When gaseous BMe2(OH) (name: hydroxydimethylborane) is calculated with binary-encounter-Bethe (BEB) theory on Hartree-Fock orbitals with an ωB97M-V threshold (remark: not checked against measurements), the total electron-impact ionization cross section at the peak is 9.22 Å² and the electron energy at the ionization cross section maximum is 80 eV.

We ran binary-encounter-Bethe (BEB) theory on Hartree-Fock orbitals with an ωB97M-V threshold on gaseous Ga(SiH3)3 (name: tris(silyl)gallium) (remark: not checked against measurements) and found that its total electron-impact ionization cross section at the peak is 16.8 Å² and its electron energy at the ionization cross section maximum is 59 eV.